DFT results

Within MACE-MPA-0 (machine-learned potential), Cu5NbRuW (Pmm2) is found to have a lowest optical phonon at the zone centre (negative if imaginary) of 90.14 cm⁻¹.
Within r²SCAN+rVV10, As10Fe4O22Pb (P-1) (+1% biaxial strain in the (001) plane) (remark: not the ground state) is found to have a lowest optical phonon at the zone centre (negative if imaginary) of 37.18 cm⁻¹.
Ag8BiCa2Sb (P-4m2) was studied in MACE-MPA-0 (machine-learned potential), where its lowest optical phonon at the zone centre (negative if imaginary) equals 37.03 cm⁻¹.
Nb4CrMoB4 (P4/m) was studied in PET-OMat-S (machine-learned potential), where its lowest optical phonon at the zone centre (negative if imaginary) equals 157.8 cm⁻¹.
AgAuK2Te2 (C2/m) was studied in PET-OMat-S (machine-learned potential), where its lowest optical phonon at the zone centre (negative if imaginary) equals 15.93 cm⁻¹.
C13H16Ru (P-1) (at 2 GPa) was studied in HSE06+D3(BJ), where its lowest optical phonon at the zone centre (negative if imaginary) equals 48.92 cm⁻¹.
Within GFN1-xTB (tight binding), BGa4P5 (I-4m2) is found to have a lowest optical phonon at the zone centre (negative if imaginary) of 66.89 cm⁻¹.
CoV3 (P63/mmc) was studied in PET-OMat-S (machine-learned potential), where its lowest optical phonon at the zone centre (negative if imaginary) equals -119.0 cm⁻¹.